Simulation summary

Q: What does DFT-LDA give for a (110) slab of beta-cristobalite-type GeO2 in I-42d (9.0 Å film)?
A: The conduction band minimum below the vacuum level is 6.1 eV.

Q: What does PBEsol+DMFT give for a (111) slab of Ni8N in Fm-3m (8.2 Å film)?
A: The largest long-lived d-shell local moment in the paramagnetic state is 0.751 Bohr magnetons, the maximum instantaneous local moment of a d shell is 1.068 Bohr magnetons and the quasiparticle mass renormalization is 2.720.